SnGeO4 (No. 65); DFT (PBE); V/N 11.3 A^3/atom
ZrHfCN (No. 160); DFT (PBEsol); D_calc 10.19 g cm⁻³; mean NN distance 2.281 Å; unit-cell parameter a 3.240 Å; c 15.89 Å; average nearest-neighbor distance at the 6-coordinate C site 2.285 Å
beta-chromium orthophosphate, (001) in-plane biaxial strain of +3%; DFT (PBEsol) (remark: not the ground state); net magnetization 0.50 μB/atom
CsCl-type silver monoiodide (No. 221); r2SCAN meta-GGA (remark: doubtful: it includes the strain energy of another functional's geometry); total energy with respect to the P63mc structure 318.9 meV per atom
ScB6N7 (No. 42); PBE+D3(BJ); V/N 9.3 A^3/atom
Sc3Ga2AlN6 (Cm), +1.6% biaxial strain in the (100) plane, other dimensions held; DFT (PBE); me* 0.31 m0
SrPbSn2O6 (I-42m); AM05; directionally averaged hole effective mass (harmonic mean) 1.361 m0
antiperovskite Ca3SnO (No. 221); revTPSS; calculated VBM–CBM gap 0.00 eV